Relaxed structures from a DFT study of As on Ga's site near the interface of Al2O3 on In0.5Ga0.5As(110)

They can include metastable forms and reference structures, such as a clean host or a free molecule. Learned potentials proposed many of the starting structures, and made any amorphous part.

A periodic cell (Al60As55Ga29H4In24O90), relaxed in r2SCAN:
262
Lattice="11.849 0 0 0 12.4576 0 0.4713 -0.3127 30.4117" pbc="T T T"
As 1.682 4.144 0.114
As 1.664 8.247 0.142
As 7.368 8.267 0.162
As 1.671 0.005 0.271
As 7.829 4.153 0.425
Ga 3.125 6.208 0.461
Ga 9.079 1.909 0.652
Ga 8.906 6.465 0.661
Ga 8.946 10.031 0.715
Ga 2.802 2.12 0.832
Ga 2.773 10.315 0.761
As 7.738 12.288 0.78
H 8.552 12.29 2.06
In 0.245 4.141 2.327
In 0.307 8.235 2.394
In 6.13 4.182 2.486
As 10.463 6.215 2.544
In 6.082 8.227 2.455
In 0.2 12.37 2.455
As 10.51 2.04 2.619
As 4.481 2.129 2.605
As 4.454 6.184 2.563
As 4.43 10.275 2.569
As 10.481 10.253 2.595
In 5.872 12.412 2.684
As 1.727 4.128 4.548
As 7.694 8.278 4.544
As 1.75 -0.048 4.591
Ga 9.017 2.028 4.642
As 7.688 4.119 4.598
Ga 3.143 6.173 4.638
Ga 9.053 6.199 4.623
As 1.754 8.227 4.59
Ga 3.079 10.316 4.641
As 7.66 12.388 4.631
Ga 3.088 2.055 4.673
Ga 9.139 10.324 4.683
In 0.134 4.107 6.628
In 6.074 8.276 6.602
In 11.903 8.39 6.588
In 11.92 12.286 6.609
In 6.063 -0.07 6.697
As 4.478 2.032 6.74
As 10.421 2.006 6.683
In 6.086 4.108 6.682
As 4.487 6.181 6.714
As 10.424 6.203 6.682
As 4.454 10.328 6.698
As 10.224 10.344 6.851
As 1.706 -0.051 8.698
As 1.7 4.105 8.743
Ga 3.06 6.187 8.735
As 1.692 8.262 8.674
As 7.613 0.048 8.831
Ga 3.061 2.031 8.786
Ga 9.098 2.066 8.768
As 7.661 4.098 8.788
Ga 9.094 6.139 8.766
As 7.63 8.172 8.754
Ga 3.067 10.328 8.756
As 8.193 10.326 9.892
In 12.001 0.003 10.797
As 4.404 6.134 10.809
In 12.001 8.214 10.785
As 4.472 10.326 10.776
In 5.974 0.026 10.928
As 10.365 2.042 10.895
As 4.379 2.071 10.904
In 6.05 4.095 10.874
In 11.997 4.091 10.868
As 10.38 6.16 10.887
In 6.002 8.185 10.859
As 10.403 10.336 10.949
Ga 3.147 10.321 12.838
As 1.737 -0.09 12.905
Ga 3.08 6.167 12.874
As 1.731 8.265 12.885
As 7.573 -0.009 13.015
Ga 3.082 2.015 13.024
Ga 8.968 2.027 12.977
As 1.732 4.093 12.966
As 7.598 4.109 13
Ga 8.988 6.17 12.963
As 7.603 8.222 12.955
Ga 8.916 10.35 12.951
In 11.852 -0.105 14.867
In 11.94 8.321 14.94
As 10.268 10.295 14.935
As 4.563 10.392 14.856
As 10.436 2.043 14.985
As 4.363 6.164 14.976
As 10.419 6.174 15.001
In 5.989 8.213 15.044
In 5.996 4.09 15.119
In 12.018 4.098 15.056
As 4.44 2.003 15.152
In 6.218 -0.002 15.31
Ga 2.608 6.456 16.695
Ga 3.024 10.321 16.731
As 1.608 -0.084 16.922
Ga 2.796 2.036 17.022
As 7.91 3.839 16.983
Ga 9.005 6.029 17.014
Ga 8.893 10.271 16.964
As 1.385 8.492 17.143
As 7.554 8.064 17.178
Ga 9.582 1.763 17.317
As 1.492 4.262 17.328
As 7.784 -0.008 17.453
H 3.995 10.443 17.974
H 7.139 3.996 18.278
O 3.583 6.63 18.333
O 10.321 9.978 18.299
O 10.804 2.809 18.456
O 3.399 1.442 18.901
O 9.969 5.535 18.859
O 10.463 0.475 19.033
O 4.978 4.054 19.144
Al 11.333 4.426 19.093
Al 10.975 11.333 19.212
Al 2.101 0.133 19.289
Al 3.788 5.273 19.408
Al 3.857 7.836 19.585
Al 7.032 8.43 19.624
O 5.156 9.016 19.582
Al 9.735 9.088 19.735
O 8.043 9.859 19.691
O 0.786 11.172 19.733
O 8.756 7.647 19.883
Al 11.164 1.81 19.966
Al 4.02 2.671 19.998
O 6.263 11.548 20.077
O 2.772 4.071 20.238
O 1.104 1.352 20.275
Al 8.996 6.014 20.259
Al 4.849 10.601 20.337
O 3.194 11.269 20.25
O 5.932 2.284 20.419
Al 6.24 4.001 20.402
O 0.707 5.692 20.419
O 2.291 8.356 20.354
O 7.344 5.373 20.543
O 4.516 6.488 20.532
Al 1.879 10.099 20.541
O 10.941 3.594 20.742
O 11.282 8.531 20.67
Al 6.309 0.659 20.766
O 10.064 10.735 20.771
Al 8.092 11.183 20.774
Al 0.783 7.383 20.904
O 8.041 0.51 21.113
O 6.689 7.934 21.397
Al 1.655 4.601 21.502
Al 5.932 6.307 21.616
O 10.666 1.175 21.69
O 3.545 2.133 21.683
Al 1.855 1.771 21.805
O 5.44 4.486 21.924
O 9.825 5.918 21.878
Al 11.173 9.94 21.981
O 5.233 0.396 22.084
O 4.966 10.169 22.11
Al 9.008 1.391 22.236
O 1.182 9.955 22.159
Al 10.211 4.185 22.251
O 7.752 10.466 22.402
O 1.135 3.186 22.532
O 8.743 3.126 22.609
Al 6.446 9.24 22.555
O 2.618 5.428 22.724
O 0.565 7.07 22.716
O 1.414 0.483 22.968
Al 4.818 1.959 23.006
Al 10.623 7.139 23.009
Al 11.466 0.407 23.065
O 5.192 6.582 23.184
O 10.411 8.867 23.181
Al 4.75 11.59 23.246
Al 4.317 5.016 23.349
O 11.03 11.228 23.305
O 8.935 0.419 23.716
O 11.129 4.372 23.733
Al 1.96 9.653 23.723
O 2.887 8.17 23.831
O 6.449 1.949 23.891
Al 1.958 6.609 23.923
Al 7.951 11.368 23.957
Al 7.593 3.286 24.112
O 4.271 3.403 24.056
O 3.201 10.884 24.144
O 4.088 0.722 24.172
O 6.126 8.727 24.19
O 6.252 11.67 24.193
Al 0.467 2.981 24.317
O 11.178 1.545 24.375
Al 4.521 7.64 24.416
Al 2.342 0.549 24.499
O 6.93 4.746 24.649
O 10.121 6.7 24.63
Al 10.708 10.021 24.603
O 3.59 6.016 24.918
O 0.688 9.662 24.914
O 2.06 2.224 24.968
O 8.854 10.251 24.961
Al 9.502 1.261 25.235
Al 5.999 0.647 25.282
Al 11.23 5.323 25.275
O 8.819 2.903 25.35
O 0.901 6.388 25.396
Al 3.692 2.776 25.593
O 12.09 3.829 25.875
Al 6.548 8.505 25.908
O 7.721 0.449 25.963
Al 3.324 11.021 25.987
O 2.046 -0.215 26.052
O 7.519 7.006 26.072
O 4.815 8.17 26.139
Al 9.269 7.023 26.162
O 5.032 1.805 26.344
Al 6.851 5.304 26.281
O 4.935 11.462 26.31
O 10.768 10.317 26.372
Al 3.777 5.599 26.65
O 2.99 3.976 26.749
O 10.19 5.636 26.769
O 2.519 9.701 26.83
Al 0.651 9.942 26.771
Al 8.979 10.092 26.791
O 10.085 1.403 26.884
O 7.132 9.814 26.933
O 5.372 5.421 27.072
Al 1.18 6.813 27.144
Al 8.985 3.046 27.154
Al 1.322 3.661 27.278
O 9.448 8.364 27.286
O 2.897 6.952 27.436
O 7.735 4.308 27.479
Al 3.731 8.558 27.536
O 12.146 8.271 27.578
Al 7.925 0.336 27.731
Al 5.756 10.734 27.702
Al 1.762 0.307 27.846
O 0.946 1.963 27.826
O 0.738 5.27 27.954
O 0.497 11.445 27.964
O 9.075 11.46 27.982
Al 4.974 1.218 28.091
O 3.408 0.556 28.221
Al 11.088 1.844 28.244
O 6.286 -0.123 28.304
O 8.034 1.99 28.268
O 10.405 3.495 28.315
Al 10.853 5.199 28.358
O 4.731 9.587 28.495
Al 10.665 8.246 28.619
Al 10.724 11.473 28.788
Al 6.954 3.327 28.857
O 5.431 2.577 29.042
O 10.518 6.601 29.352
O 10.705 0.698 29.505
O 10.589 9.805 29.481
H 4.679 5.891 29.735

A periodic cell (Al60As55Ga29H4In24O90, charge -2), relaxed in r2SCAN:
262
Lattice="11.849 0 0 0 12.4576 0 0.4713 -0.3127 30.4117" pbc="T T T"
As 1.66 4.152 0.08
As 1.636 8.273 0.141
As 7.334 8.267 0.139
As 1.641 0.021 0.275
As 7.814 4.165 0.433
Ga 3.096 6.228 0.449
Ga 9.042 1.911 0.671
Ga 8.882 6.478 0.659
Ga 8.914 10.029 0.705
As 7.694 12.293 0.75
Ga 2.786 2.133 0.819
Ga 2.752 10.334 0.777
H 8.508 12.283 2.032
In 0.199 4.155 2.291
In 0.277 8.263 2.409
In 6.095 4.199 2.494
As 4.415 6.202 2.549
As 10.434 6.236 2.533
In 6.058 8.241 2.45
In 0.165 12.373 2.469
As 10.48 2.048 2.617
As 4.448 2.145 2.591
As 4.404 10.291 2.579
As 10.431 10.267 2.595
In 5.848 -0.025 2.687
As 1.667 4.142 4.503
As 7.649 8.284 4.544
As 1.712 -0.043 4.6
As 7.627 -0.048 4.628
As 7.654 4.138 4.602
Ga 3.08 6.175 4.621
Ga 9.03 6.217 4.63
As 1.719 8.252 4.603
Ga 8.986 2.046 4.653
Ga 3.031 2.075 4.662
Ga 3.062 10.329 4.672
Ga 9.098 10.334 4.705
In 0.116 4.127 6.62
In 6.037 8.223 6.629
In 11.863 8.418 6.617
In 11.882 12.3 6.638
In 6.034 -0.004 6.715
As 10.397 2.033 6.681
As 4.411 2.06 6.713
In 6.042 4.12 6.697
As 4.408 6.17 6.684
As 10.401 6.216 6.679
As 4.468 10.339 6.702
As 10.16 10.368 6.898
As 1.689 -0.028 8.71
Ga 9.027 2.113 8.743
As 1.671 4.121 8.748
Ga 9.012 6.129 8.738
Ga 3.032 6.202 8.75
As 7.574 8.064 8.718
As 1.67 8.283 8.692
As 7.536 0.229 8.807
Ga 3.049 2.054 8.802
As 7.638 4.115 8.782
Ga 3.057 10.347 8.751
As 8.44 10.373 9.502
In 12.004 0.004 10.833
As 4.398 6.186 10.816
In 6.053 8.232 10.803
In 11.985 8.269 10.82
As 4.476 10.337 10.767
In 6.026 -0.001 10.896
As 4.385 2.047 10.917
As 10.353 2.052 10.856
In 6.005 4.111 10.851
In 11.957 4.121 10.869
As 10.359 6.2 10.854
As 10.449 10.373 11.016
Ga 3.151 10.341 12.829
As 1.753 -0.058 12.931
Ga 8.96 2.055 12.925
Ga 3.07 6.177 12.867
Ga 8.989 6.2 12.934
As 1.743 8.278 12.903
As 7.605 8.25 12.934
Ga 8.918 10.375 12.895
As 7.581 0.012 13.013
Ga 3.081 2.04 13.017
As 1.715 4.115 12.966
As 7.587 4.14 12.974
In 11.835 -0.108 14.858
As 10.438 2.064 14.935
As 10.23 10.311 14.938
As 4.575 10.419 14.857
As 4.36 6.181 14.975
As 10.431 6.21 14.993
In 5.992 8.231 15.016
In 11.948 8.373 14.95
In 5.982 4.106 15.085
In 12.016 4.121 15.052
As 4.441 2.017 15.162
In 6.24 0.022 15.312
Ga 2.608 6.474 16.691
Ga 3.049 10.354 16.739
As 1.59 -0.075 16.936
Ga 2.802 2.031 17.024
As 7.897 3.891 16.96
Ga 9.014 6.07 16.987
Ga 8.905 10.29 16.981
Ga 9.505 1.857 17.212
As 7.544 8.078 17.179
As 1.411 8.521 17.162
As 1.488 4.266 17.342
As 7.798 0.033 17.48
H 4.022 10.507 17.988
H 7.173 3.989 18.289
O 3.587 6.616 18.336
O 10.334 9.947 18.321
O 10.765 2.759 18.438
O 3.412 1.418 18.924
O 9.973 5.513 18.866
Al 11.308 4.369 19.044
O 10.449 0.42 19.118
O 4.984 4.036 19.15
Al 10.993 11.3 19.229
Al 2.108 0.12 19.293
Al 3.782 5.25 19.399
Al 3.864 7.816 19.589
Al 7.041 8.41 19.62
O 5.158 8.999 19.587
O 8.05 9.838 19.704
Al 9.743 9.065 19.751
O 0.801 11.145 19.752
O 8.764 7.626 19.903
Al 11.155 1.776 19.959
Al 4.029 2.652 20.009
O 6.276 11.53 20.082
O 1.106 1.336 20.282
O 2.787 4.047 20.253
Al 9.01 5.99 20.263
Al 4.857 10.587 20.33
O 3.206 11.26 20.273
O 5.943 2.273 20.436
Al 6.247 3.989 20.402
O 2.314 8.344 20.38
O 0.749 5.694 20.458
O 4.519 6.462 20.534
O 7.353 5.358 20.555
Al 1.899 10.084 20.557
O 10.953 3.574 20.723
O 11.293 8.503 20.696
Al 6.323 0.644 20.762
O 10.069 10.695 20.796
Al 8.114 11.168 20.777
Al 0.809 7.374 20.929
O 8.049 0.492 21.132
O 6.69 7.918 21.4
Al 1.673 4.587 21.512
Al 5.936 6.291 21.617
O 10.682 1.182 21.722
O 3.551 2.117 21.699
Al 1.857 1.757 21.809
O 5.45 4.47 21.933
O 9.844 5.895 21.884
Al 11.187 9.918 21.992
O 5.25 0.384 22.086
O 4.976 10.157 22.112
Al 9.019 1.379 22.245
Al 10.24 4.161 22.244
O 1.196 9.937 22.174
O 7.762 10.45 22.406
O 1.142 3.173 22.542
O 8.758 3.115 22.613
Al 6.453 9.227 22.554
O 2.631 5.407 22.745
O 0.582 7.067 22.745
O 1.425 0.47 22.979
Al 4.831 1.945 23.009
Al 10.639 7.122 23.013
Al 11.477 0.394 23.081
O 5.202 6.566 23.191
O 10.422 8.85 23.198
Al 4.762 11.578 23.245
O 11.043 11.213 23.313
Al 4.33 4.999 23.357
O 8.948 0.407 23.726
O 11.14 4.348 23.744
Al 1.975 9.638 23.735
O 2.902 8.156 23.845
O 6.463 1.939 23.895
Al 1.971 6.594 23.937
Al 7.962 11.355 23.955
Al 7.609 3.274 24.112
O 4.287 3.39 24.069
O 4.102 0.705 24.175
O 6.136 8.714 24.192
O 3.215 10.87 24.153
O 6.264 11.659 24.195
Al 0.481 2.964 24.334
O 11.195 1.524 24.4
Al 4.534 7.624 24.425
Al 2.356 0.535 24.508
O 6.944 4.734 24.649
O 10.134 6.679 24.633
Al 10.72 10.008 24.609
O 3.604 6.003 24.93
O 0.702 9.651 24.923
O 2.077 2.21 24.973
O 8.863 10.24 24.962
Al 9.51 1.248 25.246
Al 6.008 0.634 25.286
Al 11.245 5.304 25.285
O 8.832 2.893 25.354
O 0.912 6.373 25.406
Al 3.7 2.768 25.604
O 12.112 3.816 25.892
Al 6.559 8.495 25.912
O 7.729 0.443 25.969
Al 3.337 11.014 25.997
O 2.058 -0.226 26.062
O 7.529 6.995 26.07
O 4.828 8.157 26.147
Al 9.28 7.007 26.161
O 5.042 1.794 26.344
Al 6.863 5.292 26.281
O 4.952 11.454 26.311
O 10.777 10.309 26.371
Al 3.785 5.587 26.663
O 2.998 3.966 26.763
O 10.195 5.617 26.771
O 2.533 9.691 26.836
Al 0.661 9.936 26.777
Al 8.991 10.083 26.791
O 10.089 1.395 26.895
O 7.144 9.805 26.933
O 5.384 5.408 27.069
Al 8.998 3.039 27.16
Al 1.187 6.808 27.152
Al 1.332 3.653 27.319
O 9.458 8.353 27.275
O 2.906 6.944 27.44
O 7.749 4.303 27.478
Al 3.741 8.549 27.546
O 12.152 8.266 27.572
Al 7.94 0.333 27.738
Al 5.772 10.727 27.704
O 0.952 1.942 27.833
Al 1.772 0.288 27.879
O 0.737 5.272 27.961
O 0.504 11.426 27.965
O 9.085 11.452 27.975
Al 4.988 1.212 28.093
O 3.427 0.541 28.216
O 6.298 -0.128 28.303
Al 11.095 1.83 28.258
O 8.039 1.988 28.27
O 10.418 3.485 28.319
Al 10.854 5.194 28.369
O 4.748 9.58 28.491
Al 10.672 8.241 28.618
Al 10.731 11.463 28.796
Al 6.964 3.328 28.864
O 5.437 2.582 29.026
O 10.516 6.604 29.343
O 10.708 0.679 29.506
O 10.587 9.795 29.469
H 4.632 5.917 29.703

A periodic cell (Al60As55Ga29H4In24O90, charge -1, net moment 1 μB), relaxed in r2SCAN:
262
Lattice="11.849 0 0 0 12.4576 0 0.4713 -0.3127 30.4117" pbc="T T T"
As 1.658 4.139 0.104
As 1.637 8.254 0.162
As 7.329 8.26 0.152
As 1.644 0.003 0.293
As 7.81 4.154 0.432
Ga 3.098 6.209 0.46
Ga 9.048 1.902 0.657
Ga 8.879 6.471 0.661
Ga 8.904 10.034 0.678
Ga 2.775 2.118 0.845
Ga 2.742 10.317 0.807
As 7.69 12.289 0.772
H 8.503 12.279 2.052
In 0.203 4.142 2.31
In 0.272 8.236 2.415
In 6.112 4.184 2.505
As 10.429 6.218 2.543
In 6.051 8.223 2.462
As 10.441 10.258 2.544
In 0.167 12.376 2.478
As 10.475 2.042 2.62
As 4.448 2.14 2.615
As 4.423 6.176 2.558
As 4.399 10.274 2.607
In 5.835 12.42 2.708
As 1.652 4.131 4.536
As 1.716 -0.047 4.615
As 7.654 4.122 4.628
Ga 3.095 6.151 4.63
Ga 9.03 6.201 4.634
As 1.73 8.227 4.603
As 7.632 8.255 4.571
Ga 9.015 10.325 4.565
As 7.606 -0.045 4.663
Ga 8.991 2.03 4.652
Ga 3.03 2.079 4.675
Ga 3.063 10.317 4.702
As 10.442 10.329 6.546
In 0.139 -0.014 6.725
As 10.353 2.029 6.725
As 4.397 2.057 6.729
In 0.107 4.103 6.664
In 6.038 4.111 6.724
As 4.407 6.161 6.701
As 10.361 6.174 6.723
In 0.143 8.218 6.698
In 6.041 8.215 6.683
As 4.47 10.333 6.72
In 6.031 0.001 6.782
As 8.349 10.335 7.912
As 1.695 -0.047 8.828
Ga 3.047 2.041 8.826
Ga 9.032 2.09 8.846
As 1.68 4.111 8.778
As 7.638 4.102 8.813
Ga 9.045 6.109 8.845
Ga 3.043 6.192 8.771
As 7.599 8.064 8.782
As 1.68 8.27 8.812
Ga 3.066 10.334 8.754
As 7.579 0.147 8.872
As 10.192 10.36 10.643
As 4.436 6.178 10.816
As 4.482 10.337 10.785
As 4.412 2.05 10.916
As 10.397 2.031 10.907
In 6.038 4.107 10.899
In 11.987 4.102 10.91
As 10.416 6.194 10.91
In 6.05 8.239 10.883
In 11.884 8.406 10.9
In 11.896 12.304 10.906
In 6.022 -0.003 10.964
Ga 9.02 10.371 12.779
As 1.757 -0.077 12.923
Ga 8.974 2.045 12.947
Ga 3.091 6.191 12.868
Ga 8.995 6.188 12.946
As 1.749 8.277 12.9
Ga 3.159 10.334 12.859
As 7.618 -0.018 13.032
Ga 3.099 2.015 13.024
As 1.764 4.107 12.975
As 7.604 4.126 13.014
As 7.646 8.263 12.961
In 11.857 -0.111 14.863
As 10.26 10.303 14.869
As 4.587 10.406 14.872
As 10.458 2.058 14.955
In 12.034 4.117 15.049
As 4.376 6.184 14.974
As 10.44 6.197 14.996
In 6.015 8.229 15.025
In 11.963 8.357 14.953
In 5.987 4.098 15.115
As 4.456 1.999 15.163
In 6.255 0.002 15.313
Ga 2.621 6.471 16.689
Ga 3.048 10.34 16.744
As 1.604 -0.083 16.935
Ga 8.929 10.282 16.93
Ga 2.805 2.03 17.019
As 7.911 3.868 16.976
Ga 9.024 6.05 16.995
Ga 9.556 1.825 17.249
As 7.571 8.075 17.17
As 1.408 8.509 17.167
As 1.505 4.265 17.333
As 7.823 0.007 17.461
H 4.018 10.49 17.994
H 7.188 3.988 18.304
O 3.599 6.625 18.33
O 10.338 9.966 18.294
O 10.796 2.791 18.445
O 3.412 1.43 18.912
O 9.982 5.528 18.86
O 10.464 0.451 19.076
O 4.984 4.045 19.142
Al 11.334 4.404 19.069
Al 10.991 11.32 19.209
Al 2.109 0.128 19.291
Al 3.787 5.261 19.397
Al 3.866 7.825 19.585
Al 7.043 8.42 19.612
O 5.163 9.005 19.579
Al 9.743 9.081 19.727
O 8.05 9.851 19.686
O 0.796 11.159 19.743
O 8.766 7.64 19.89
Al 11.166 1.796 19.957
Al 4.029 2.663 20.001
O 6.271 11.543 20.07
O 2.783 4.059 20.245
O 1.11 1.347 20.278
Al 9.008 6.005 20.254
Al 4.856 10.595 20.32
O 3.202 11.267 20.264
O 5.942 2.28 20.424
Al 6.248 3.997 20.395
O 0.73 5.692 20.432
O 2.309 8.349 20.369
O 7.352 5.369 20.545
O 4.518 6.473 20.532
Al 1.892 10.091 20.546
O 10.953 3.587 20.732
O 11.291 8.518 20.675
Al 6.32 0.653 20.757
O 10.069 10.715 20.772
Al 8.108 11.178 20.762
Al 0.799 7.38 20.909
O 8.048 0.503 21.117
O 6.693 7.926 21.391
Al 1.666 4.595 21.503
Al 5.939 6.299 21.61
O 10.677 1.184 21.705
O 3.552 2.126 21.689
Al 1.86 1.767 21.804
O 5.45 4.476 21.925
O 9.835 5.907 21.877
Al 11.18 9.931 21.976
O 5.249 0.394 22.082
O 4.975 10.165 22.101
Al 9.016 1.387 22.235
Al 10.226 4.174 22.243
O 1.189 9.947 22.162
O 7.759 10.461 22.394
O 1.143 3.182 22.537
Al 6.452 9.235 22.544
O 8.751 3.122 22.608
O 2.626 5.419 22.73
O 0.574 7.068 22.724
O 1.422 0.479 22.971
Al 4.828 1.954 23.003
Al 10.632 7.133 23.003
Al 11.474 0.403 23.069
O 5.201 6.573 23.183
O 10.418 8.861 23.183
Al 4.76 11.584 23.236
Al 4.326 5.007 23.345
O 11.036 11.223 23.302
O 8.94 0.417 23.719
O 11.134 4.36 23.735
Al 1.967 9.646 23.722
O 2.895 8.164 23.833
O 6.456 1.947 23.894
Al 1.965 6.602 23.924
Al 7.957 11.363 23.945
Al 7.602 3.282 24.109
O 4.28 3.398 24.059
O 3.21 10.875 24.141
O 4.097 0.713 24.167
O 6.132 8.723 24.182
O 6.259 11.665 24.192
Al 0.474 2.973 24.321
O 11.189 1.534 24.387
Al 4.528 7.633 24.411
Al 2.353 0.545 24.497
O 6.937 4.74 24.648
O 10.128 6.692 24.624
Al 10.715 10.018 24.599
O 3.598 6.012 24.92
O 0.696 9.659 24.915
O 2.069 2.219 24.971
O 8.859 10.25 24.955
Al 9.507 1.257 25.237
Al 6.002 0.644 25.278
Al 11.237 5.316 25.273
O 8.827 2.901 25.35
O 0.907 6.382 25.397
Al 3.696 2.777 25.595
O 12.099 3.825 25.879
Al 6.553 8.503 25.9
O 2.055 -0.219 26.05
O 7.721 0.454 25.965
Al 3.331 11.014 25.981
O 7.522 7.003 26.065
O 4.822 8.165 26.133
Al 9.273 7.016 26.152
O 5.029 1.797 26.343
Al 6.855 5.3 26.279
O 4.939 11.459 26.309
O 10.773 10.316 26.368
Al 3.781 5.597 26.651
O 2.993 3.975 26.754
O 10.192 5.63 26.765
O 2.525 9.696 26.828
Al 0.655 9.94 26.769
Al 8.983 10.09 26.783
O 10.086 1.401 26.888
O 7.137 9.811 26.926
O 5.377 5.418 27.071
Al 1.183 6.811 27.144
Al 8.988 3.043 27.154
Al 1.325 3.66 27.292
O 9.452 8.36 27.271
O 2.901 6.951 27.437
O 7.739 4.306 27.478
Al 3.738 8.554 27.531
O 12.148 8.269 27.574
Al 7.926 0.336 27.731
Al 5.762 10.729 27.698
Al 1.764 0.302 27.843
O 0.945 1.955 27.826
O 0.736 5.273 27.956
O 0.501 11.44 27.96
O 9.075 11.459 27.972
Al 4.973 1.212 28.09
O 3.407 0.548 28.231
O 6.287 -0.126 28.303
Al 11.087 1.84 28.251
O 8.035 1.989 28.27
O 10.408 3.493 28.317
Al 10.85 5.199 28.358
O 4.742 9.578 28.487
Al 10.664 8.242 28.611
Al 10.724 11.471 28.78
Al 6.953 3.326 28.857
O 5.429 2.578 29.029
O 10.506 6.603 29.346
O 10.698 0.689 29.504
O 10.575 9.802 29.461
H 4.637 5.901 29.72
